Calculated properties

Task: estimate the transition-state theory on r²SCAN+rVV10 result for the reaction C (second layer) + Si (top layer) → C (top layer) + Si (second layer) (direct exchange between the top two layers; the two bonded atoms swap places directly, with no adatom or vacancy to help) on 2×1-reconstructed clean Si(001) surface at −1.5% biaxial in-plane strain (2.29 nm² cell) (remark: not checked against measurements; a bare dimer is flat rather than buckled in some state).
Answer: log10 of the rate constant of crossing the barrier in s⁻¹ (400 °C) -3.2, log10 of the rate constant of crossing the barrier in s⁻¹ (600 °C) 0.6, log10 of the rate constant of crossing the barrier in s⁻¹ (800 °C) 2.9 and log10 of the rate constant of crossing the barrier in s⁻¹ (1000 °C) 4.5